Computed values

## gaseous NiCp(allyl), name: (allyl)(cyclopentadienyl)nickel
ωB97M-V//ωB97X-D3(BJ) results
energy change of the cation on relaxation from the neutral geometry (with rearrangement): -0.26 eV

## a-InGaO (In:Ga = 3:1), In atom (bonded to 6 O at 2.10 to 2.30 Å), defect-free, melt-quenched sample 2
LAK on r2SCAN geometries results
remark: such values missed their lab check, which had only other elements; a learned potential made the glass
¹¹⁵In quadrupole coupling C_Q (eQV_zz/h): -167 MHz